Computed values

formula	system	theory	remark	shortest interfacial F-Ti bond, adsorbate F to substrate Ti [Å]	largest change in C-F bond length on adsorption [Å]	largest change in C-H bond length on adsorption [Å]
CHF3 on bare C54-phase TiSi2(001)	adsorbed as the whole molecule, 0.64 per square nanometre	r2SCAN+rVV10	the thin slab distorts; the surface is metastable, as it has a lower form	2.29	0.052	0.000